{"compound": "Zn3Sb2P4", "space_group": "Pna21", "method": "r2SCAN+rVV10", "calculated band gap [eV]": 1.30}
{"compound": "monoclinic Ag2SiO5", "space_group": "P2, monoclinic", "method": "DFT (r2SCAN)", "volume [Å³/atom]": 14.9}
{"compound": "Hf2Ti3Fe6Co2Sn3", "space_group": "R-3m", "method": "DFT (r2SCAN)", "bulk modulus [GPa]": 127}
{"compound": "tetragonal SrAgTiNbO6", "space_group": "I-4, tetragonal", "method": "DFT (r2SCAN)", "volume [Å³/atom]": 12.1}
{"compound": "monoclinic scandium telluride (Sc2Te3)", "space_group": "C2/c, monoclinic", "system": "NSP calculation", "method": "r2SCAN+rVV10", "energy of formation [eV/atom]": -1.40}
{"compound": "rhombohedral rubidium hafnium tungsten oxide (Rb2HfW3O12)", "space_group": "R-3m, rhombohedral", "method": "r2SCAN+rVV10", "density [g/cm³]": 6.52, "energy above competing phases [meV/atom]": 21, "cohesive energy [eV/atom]": 6.38}
{"compound": "monoclinic YRh(BO3)2", "space_group": "C2/c, monoclinic", "method": "DFT (r2SCAN)", "calculated band gap [eV]": 2.10}
{"compound": "triclinic scandium molybdenum nitride (Sc2MoN)", "space_group": "P-1, triclinic", "method": "DFT (r2SCAN)", "density [g/cm³]": 5.42, "energy above competing phases [meV/atom]": 39, "cohesive energy [eV/atom]": 5.68, "states at Fermi level [per eV per atom]": 0.45}